{"formula": "S diffusion away from the bulk at the Si-terminated NiSi₂(111) surface", "case": "2.0 S nm⁻², initial state: lowest-energy site 2.58–5.16 Å deep, final state: lowest-energy site ≤ 2.58 Å deep", "xc": "rev-vdW-DF2", "remark": "not checked against measurements; a whole plane shifted sideways, so it may depend on the slab's size; not the effective barrier, as the route passes a lower minimum that would trap the atom", "energy of the saddle point relative to the starting site, without zero-point energy [eV]": 0.48}